Calculated properties

Crystal & Symmetry & System & Functional & Remark & Result \\
\hline
α-quartz O2Si & - & (0001)-plane biaxial strain: -1% & PBE+D4 & doubtful: the differences between the cells may be largely numerical noise or rounding & directionally averaged hole effective mass (harmonic mean) 3.284 m0 \\
Ba2InSe5Y & #36 & (001)-plane biaxial strain: +3% & PBEsol & - & directionally averaged hole effective mass (harmonic mean) 0.474 m0; strain energy 9.411 meV atom⁻¹; average in-plane stress (tensile positive) 1.751 GPa \\
LaLuO6Y2 & #6 & - & PBEsol & doubtful & directionally averaged hole effective mass (harmonic mean) 1.074 m0 \\
Ge5Si9 & #160 & (10-10)-plane biaxial strain: +1% & RPBE & - & directionally averaged hole effective mass (harmonic mean) 0.173 m0 \\